DFT results

* ZnO, Li(Zn)-Vac(Zn) complex, charge -1, spin 1, about C1 symmetry, nucleus: Zn with 4 O at 1.90 to 2.02 Å, 3.92 Å from the atom with the most spin: DD-PBE0 on HSE06 geometries (remark: the isotropic part lacks core polarization) ⁶⁷Zn isotropic hyperfine interaction A_iso -8.57 MHz, Zn-67 anisotropic HFCC A_dip (A∥ = A_iso + 2A_dip) -0.92 MHz